Q: What does mBEEF give for a neutral Mo-on-V antisite (next to 2 S and 4 Se) in MoVS3Se (Pmm2) (24-atom cell, from the pure elements) (remark: doubtful: it includes the strain energy of another functional's geometry)?
A: The formation energy is 0.07 eV.